First-principles data

We ran PET-OMat-S (machine-learned potential) on tetragonal Sr4IrRu (No. 123) (remark: doubtful: the cell and its end members may not have kept one structure) and found that its enthalpy of mixing ΔH_mix from the Fm-3m end members Sr2Ir and Sr2Ru is -4.895 meV atom⁻¹.